Calculated properties

Q: What does r²SCAN + T-matrix and Boltzmann transport give for Rh_Ge in alpha-Ge (q = -1, no scattering by free electrons or holes) (remark: this method missed its lab check on dopants that give free carriers; rough, as its electronic state depends on the k-points)?
A: The defect concentration at which κ_latt(300 K) is 10% below its defect-free value is 1.4e+18 cm^-3 and the defect concentration at which κ_latt(300 K) is 50% below its defect-free value is 4.7e+19 cm^-3.

Task: estimate the r²SCAN + T-matrix and Boltzmann transport result for Ba_C in cubic diamond (C) (uncharged) (remark: this method missed its lab check).
Answer: defect concentration at which κ_latt(300 K) is 10% below its defect-free value 8.5e+17 cm^-3 and defect concentration at which κ_latt(300 K) is 50% below its defect-free value 1.2e+19 cm^-3

Q: What does HSE06 (partly with r²SCAN force constants) + T-matrix and Boltzmann transport give for Ta on In's site in zinc-blende InP (F-43m) (charge +2, no free-carrier scattering) (remark: the same calculation in r2SCAN missed its lab check on dopants that give free carriers; the defect's scattering is probably a little low; from a small supercell, whose images affect the defect strongly)?
A: The defect concentration at which κ_latt(300 K) is 10% below its defect-free value is 2.9e+18 cm^-3 and the defect concentration at which κ_latt(300 K) is 50% below its defect-free value is 3.8e+19 cm^-3.

Q: What does r²SCAN + T-matrix and Boltzmann transport give for Mgᵢ in zinc-blende GeSi (F4̄3m) (modeled as ordered, charge state q = +2, no phonon scattering by electrons or holes) (remark: this method missed its lab check on dopants that give free carriers; the real, disordered material conducts heat much less well)?
A: The defect concentration at which κ_latt(300 K) is 10% below its defect-free value is 1.7e+19 cm^-3 and the defect concentration at which κ_latt(300 K) is 50% below its defect-free value is 2.7e+20 cm^-3.

Q: What does PBEsol (partly with r²SCAN force constants) + T-matrix and Boltzmann transport give for Hf_Al in corundum (Al₂O₃) (q = +1, w/o free-carrier scattering, directional avg.) (remark: the same calculation in r2SCAN missed its lab check on dopants that give free carriers; the defect's scattering is probably a little low; may not be converged in the phonon mesh)?
A: The defect concentration at which κ_latt(300 K) is 10% below its defect-free value is 1.4e+19 cm^-3 and the defect concentration at which κ_latt(300 K) is 50% below its defect-free value is 2.8e+20 cm^-3.

Q: What does HSE06 (partly with r²SCAN force constants) + T-matrix and Boltzmann transport give for Pt_Si in diamond cubic Si (Fd3̄m) (charge state +1, 1 unpaired electron, free-carrier scattering neglected) (remark: the same calculation in r2SCAN missed its lab check on dopants that give free carriers; leaves out scattering by the defect's spin or reorientation; rough, as its electronic state depends on the k-points)?
A: The defect concentration at which κ_latt(300 K) is 10% below its defect-free value is 4.8e+17 cm^-3 and the defect concentration at which κ_latt(300 K) is 50% below its defect-free value is 1.6e+19 cm^-3.

Task: estimate the r²SCAN + T-matrix and Boltzmann transport result for Cr on B's site in cubic BAs (F-43m) (neutral, 3 unpaired electrons) (remark: this method missed its lab check; leaves out scattering by the defect's spin or reorientation; rough, as an atom is too loosely held to be harmonic).
Answer: defect concentration at which κ_latt(300 K) is 10% below its defect-free value 2.7e+17 cm^-3 and defect concentration at which κ_latt(300 K) is 50% below its defect-free value 3.1e+18 cm^-3

Q: What does r²SCAN + T-matrix and Boltzmann transport give for Cuᵢ in zinc-blende AlAs (q = +1, no scattering by free electrons or holes) (remark: this method missed its lab check on dopants that give free carriers; the defect's scattering is probably a little low)?
A: The defect concentration at which κ_latt(300 K) is 10% below its defect-free value is 2.4e+18 cm^-3 and the defect concentration at which κ_latt(300 K) is 50% below its defect-free value is 3.7e+19 cm^-3.

Q: What does r²SCAN + T-matrix and Boltzmann transport give for B_C in 4H-SiC (4H polytype, quasi-cubic C site, q = 0, spin moment 1 μ_B, isotropic average) (remark: this method missed its lab check; leaves out scattering by the defect's spin or reorientation; rough, as its electronic state depends on the k-points; the force constants are rough)?
A: The defect concentration at which κ_latt(300 K) is 10% below its defect-free value is 6.5e+18 cm^-3 and the defect concentration at which κ_latt(300 K) is 50% below its defect-free value is 9.8e+19 cm^-3.

Task: estimate the r²SCAN + T-matrix and Boltzmann transport result for Ta_Si in β-Si₃N₄ (q = +1, w/o free-carrier scattering, directional avg.) (remark: this method missed its lab check on dopants that give free carriers; the defect's scattering is probably a little low; this method makes the pure crystal's conductivity far too high; a defect's relative effect may be much too large).
Answer: defect concentration at which κ_latt(300 K) is 10% below its defect-free value 1.5e+18 cm^-3 and defect concentration at which κ_latt(300 K) is 50% below its defect-free value 2.8e+19 cm^-3

Q: What does HSE06 (partly with r²SCAN force constants) + T-matrix and Boltzmann transport give for O_N in w-AlN (q = +1, w/o free-carrier scattering, directional avg.) (remark: the same calculation in r2SCAN missed its lab check on dopants that give free carriers; the defect's scattering is probably a little low)?
A: The defect concentration at which κ_latt(300 K) is 10% below its defect-free value is 6.7e+19 cm^-3.

Q: What does HSE06 (partly with r²SCAN force constants) + T-matrix and Boltzmann transport give for Hf_In in ZnInGaO₄ (R3m) (ordered structure, charge state +1, phonon-carrier scattering neglected, directionally averaged) (remark: the same calculation in r2SCAN missed its lab check on dopants that give free carriers; the defect's scattering is probably a little low; the real, disordered material conducts heat much less well)?
A: The defect concentration at which κ_latt(300 K) is 10% below its defect-free value is 9.9e+19 cm^-3.

Q: What does PBEsol (partly with r²SCAN force constants) + T-matrix and Boltzmann transport give for Sb_Ga in alpha-Ga₂O₃ (neutral defect, directionally averaged) (remark: the same calculation in r2SCAN missed its lab check)?
A: The defect concentration at which κ_latt(300 K) is 10% below its defect-free value is 6e+19 cm^-3.

Q: What does HSE06 (partly with r²SCAN force constants) + T-matrix and Boltzmann transport give for a vacant In lattice site in ZB InAs (q = -3, no scattering by free electrons or holes) (remark: the same calculation in r2SCAN missed its lab check on dopants that give free carriers; the defect's scattering is probably a little low; from a small supercell, whose images affect the defect strongly; a lower structure may have been missed; this charge state may not be the stable one)?
A: The defect concentration at which κ_latt(300 K) is 10% below its defect-free value is 2.5e+18 cm^-3 and the defect concentration at which κ_latt(300 K) is 50% below its defect-free value is 3.7e+19 cm^-3.

Q: What does HSE06 (partly with r²SCAN force constants) + T-matrix and Boltzmann transport give for interstitial O in zinc-blende BP (F-43m) (neutral) (remark: the same calculation in r2SCAN missed its lab check; from a small supercell, whose images affect the defect strongly)?
A: The defect concentration at which κ_latt(300 K) is 10% below its defect-free value is 4.3e+18 cm^-3 and the defect concentration at which κ_latt(300 K) is 50% below its defect-free value is 7.7e+19 cm^-3.

Q: What does PBEsol (partly with r²SCAN force constants) + T-matrix and Boltzmann transport give for Cl on O's site in bixbyite In2O3 (Ia-3) (charge +1, no free-carrier scattering) (remark: the same calculation in r2SCAN missed its lab check on dopants that give free carriers; the defect's scattering is probably a little low)?
A: The defect concentration at which κ_latt(300 K) is 10% below its defect-free value is 9.5e+19 cm^-3.